Q: What does EAM (force field) give for Heusler TiAlCo2 [Fm-3m]?
A: The formation energy referenced to the Pm-3m phases of TiCo and AlCo is 24.06 meV atom⁻¹.